DFT results

- CdSe (Pmmn), (100) facet, 6.5 Å film: HSE06 average nearest-neighbor distance ⟨d_NN⟩ 2.615 angstrom, slab thickness between the outermost nuclei 4.651 angstrom, shortest nearest-neighbor distance 2.580 angstrom
- SrGeN2 (P21/c), (001) facet, 7.9 Å film: HSE06 average nearest-neighbor distance ⟨d_NN⟩ 1.969 angstrom, slab thickness between the outermost nuclei 6.854 angstrom, shortest nearest-neighbor distance 1.773 angstrom
- NiAuSn3 (P21/c), (100) facet, 13.1 Å film: r²SCAN average nearest-neighbor distance ⟨d_NN⟩ 2.641 angstrom, slab thickness between the outermost nuclei 11.50 angstrom, shortest nearest-neighbor distance 2.535 angstrom
- Mg3La4Ge (P4/mmm), (110) facet, 13.9 Å film: r²SCAN average nearest-neighbor distance ⟨d_NN⟩ 3.260 angstrom, slab thickness between the outermost nuclei 11.39 angstrom, shortest nearest-neighbor distance 2.992 angstrom
- HoNiBi (F-43m), (110) facet, 4.5 Å film: PBEsol average nearest-neighbor distance ⟨d_NN⟩ 2.547 angstrom, slab thickness between the outermost nuclei 2.414 angstrom
- Sc3Ir2In3 (P-62m), (10-10) facet, 12.8 Å film: r²SCAN average nearest-neighbor distance ⟨d_NN⟩ 2.736 angstrom, slab thickness between the outermost nuclei 11.56 angstrom, shortest nearest-neighbor distance 2.571 angstrom
- Cs2TaBr6 (Fm-3m), (110) facet, 3.8 Å film: r²SCAN average nearest-neighbor distance ⟨d_NN⟩ 2.804 angstrom, slab thickness between the outermost nuclei 3.663 angstrom, shortest nearest-neighbor distance 2.575 angstrom
- Ba2Au3 (R-3m), (11-20) facet, 11.9 Å film: r²SCAN average nearest-neighbor distance ⟨d_NN⟩ 3.087 angstrom, slab thickness between the outermost nuclei 9.653 angstrom, shortest nearest-neighbor distance 2.760 angstrom